According to a mean-field microkinetic model on optB88-vdW//rev-vdW-DF2 (worse than guessing on published processes), thermal ALD of Ir on Ir(100) from Ir(cod)Cp, then O2, then H2 (doses: 10 Pa for 2 s then 100 Pa for 10 s then 100 Pa for 10 s, with 5 s purges, cod: 1,5-cyclooctadiene) (remark: this model missed its lab check; the model has no sink for the precursor's carbon, so any that stays limits growth; self-limited growth) has a net Ir GPC at 300 °C of 1.6 atoms/nm².